## complexation equilibrium [Cu(H2O)6]²⁺(aq) + C6H5O7³⁻(aq) ⇌ [Cu(C6H5O7)(H2O)3]⁻(aq) + 3 H2O, ligand, in any protonation state: citrate
r2SCAN-D4/SMD//B3LYP-D4 with 12 explicit outer waters results
remark: the same calculation in ωB97M-V/SMD missed its lab check; the method's mean absolute error on like measurements is 1.9 log units
log10 of the complex formation constant at 25 °C: 15.4

## complexation reaction [Cu(CN)(H2O)3] + CN⁻ → [Cu(CN)2(H2O)2]⁻ + H2O in water, ligand, in any protonation state: cyanide
DLPNO-CCSD(T)/CBS//B3LYP-D4 plus ωB97M-V/SMD solvation with no outer waters results
remark: the same calculation in ωB97M-V/SMD missed its lab check; the method's mean absolute error on like measurements is 9.5 log units
log10 of the complex formation constant at 25 °C: 14.9

## the aqueous equilibrium [Cd(H2O)7]²⁺ + C2H4NO2⁻ ⇌ [Cd(C2H4NO2)(H2O)4]⁺ + 3 H2O, ligand, in any protonation state: glycinate
ωB97M-V/SMD//B3LYP-D4 with 12 explicit outer waters plus a DLPNO-CCSD(T) correction found without them results
remark: the same calculation in ωB97M-V/SMD missed its lab check; the method's mean absolute error on like measurements is 2.3 log units
log10 of the complex formation constant at 25 °C: 8.1

## S2O3²⁻ binding to [Ru(H2O)6]³⁺ in water to give [Ru(S2O3)(H2O)5]⁺ with release of H2O, ligand, in any protonation state: thiosulfate
r2SCAN-D4/SMD//B3LYP-D4 with 12 explicit outer waters results
remark: the same calculation in ωB97M-V/SMD missed its lab check; the method's mean absolute error on like measurements is 1.9 log units
log10 of the complex formation constant at 25 °C: 15.0

## reaction [Ni(C2O4)(H2O)4] + C2O4²⁻ ⇌ [Ni(C2O4)2(H2O)2]²⁻ + 2 H2O in aqueous solution, ligand, in any protonation state: oxalate
PBE0-D3(BJ)/SMD//B3LYP-D4 with no outer waters results
remark: the same calculation in ωB97M-V/SMD missed its lab check; the method's mean absolute error on like measurements is 8.8 log units
log10 of the complex formation constant at 25 °C: 10.1

## aqueous-phase ligand substitution step [Pb(NH3)3(H2O)2]²⁺ + NH3 ⇄ [Pb(NH3)4(H2O)]²⁺ + H2O
LC-ωPBE-D3(BJ)/SMD//B3LYP-D4 with no outer waters results
remark: the same calculation in ωB97M-V/SMD missed its lab check; the method's mean absolute error on like measurements is 8.8 log units
log10 of the complex formation constant at 25 °C: 0.9

## complexation equilibrium [Mn(H2O)6]²⁺ + Cl⁻ ⇌ [MnCl(H2O)5]⁺ + H2O in water
ωB97M-V/SMD//B3LYP-D4 with no outer waters results
remark: this method missed its lab check; the method's mean absolute error on like measurements is 8.1 log units
log10 of the complex formation constant at 25 °C: 8.4
standard Gibbs energy of reaction (ΔrG°) at 25 °C: -48.0 kJ/mol

## conversion of aqueous [Fe(CN)(H2O)5]²⁺ to [Fe(CN)2(H2O)4]⁺ by uptake of CN⁻ and loss of H2O, ligand, in any protonation state: cyanide
ωB97M-V/SMD//B3LYP-D4 with no outer waters results
remark: this method missed its lab check; the method's mean absolute error on like measurements is 8.1 log units
log10 of the complex formation constant at 25 °C: 11.7
standard Gibbs energy of reaction (ΔrG°) at 25 °C: -66.8 kJ/mol

## the aqueous equilibrium [Co(H2O)6]²⁺ + CH5N ⇌ [Co(CH5N)(H2O)5]²⁺ + H2O, ligand, in any protonation state: methylamine
ωB97M-V/SMD//B3LYP-D4 with no outer waters results
remark: this method missed its lab check; the method's mean absolute error on like measurements is 8.1 log units
log10 of the complex formation constant at 25 °C: 3.6
standard Gibbs energy of reaction (ΔrG°) at 25 °C: -20.5 kJ/mol

## aqueous equilibrium [Co(H2O)6]³⁺ + C6H5O7³⁻ ⇌ [Co(C6H5O7)(H2O)3] + 3 H2O, ligand, in any protonation state: citrate
ωB97M-V/C-PCM//B3LYP-D4 with no outer waters results
remark: the same calculation in ωB97M-V/SMD missed its lab check
log10 of the complex formation constant at 25 °C: 68.0

## reaction [In(NH2OH)(H2O)5]³⁺ + NH2OH ⇌ [In(NH2OH)2(H2O)4]³⁺ + H2O in aqueous solution, ligand, in any protonation state: hydroxylamine
ωB97M-V/SMD//B3LYP-D4 with no outer waters results
remark: this method missed its lab check; the method's mean absolute error on like measurements is 8.1 log units
log10 of the complex formation constant at 25 °C: 3.8
standard Gibbs energy of reaction (ΔrG°) at 25 °C: -21.8 kJ/mol

## formation of [AgCl2]⁻ from [AgCl(H2O)2] and Cl⁻ in aqueous solution with release of 2 H2O
r2SCAN-D4/SMD//B3LYP-D4 with no outer waters results
remark: the same calculation in ωB97M-V/SMD missed its lab check; the method's mean absolute error on like measurements is 8.8 log units
log10 of the complex formation constant at 25 °C: 11.9

## aqueous equilibrium [Ru(H2O)6]³⁺ + C10H12N2O8⁴⁻ ⇌ [Ru(C10H12N2O8)(H2O)]⁻ + 5 H2O, ligand, in any protonation state: ethylenediaminetetraacetate
LC-ωPBE-D3(BJ)/SMD//B3LYP-D4 with no outer waters results
remark: the same calculation in ωB97M-V/SMD missed its lab check; the method's mean absolute error on like measurements is 8.8 log units
log10 of the complex formation constant at 25 °C: 77.7

## complexation reaction [CuF2(H2O)4] + F⁻ ⇌ [CuF3(H2O)3]⁻ + H2O in aqueous solution
ωB97M-V/SMD//B3LYP-D4 with 12 explicit outer waters results
remark: this method missed its lab check; the method's mean absolute error on like measurements is 1.8 log units; a structure keeps a stray imaginary mode
log10 of the complex formation constant at 25 °C: -1.0
standard Gibbs energy of reaction (ΔrG°) at 25 °C: 5.7 kJ/mol

## anation of [Au(H2O)2]⁺ by Cl⁻ to yield [AuCl(H2O)] and H2O in aqueous medium
r2SCAN-D4/SMD//B3LYP-D4 with 12 explicit outer waters results
remark: the same calculation in ωB97M-V/SMD missed its lab check; the method's mean absolute error on like measurements is 1.9 log units
log10 of the complex formation constant at 25 °C: 6.5

## complexation equilibrium [IrCl4(H2O)2]⁻(aq) + Cl⁻(aq) ⇌ [IrCl5(H2O)]²⁻(aq) + H2O
LC-ωPBE-D3(BJ)/SMD//B3LYP-D4 with no outer waters results
remark: the same calculation in ωB97M-V/SMD missed its lab check; the method's mean absolute error on like measurements is 8.8 log units
log10 of the complex formation constant at 25 °C: 3.7